Computed values

With MS-PBEl, we obtain for a (100) film of Zr2AlSi2 (about 8 Å thick (on the ordered crystal's own axes), with In for the outermost Al) a density of states within about 0.2 eV of the Fermi level of 0.566 states/eV per atom.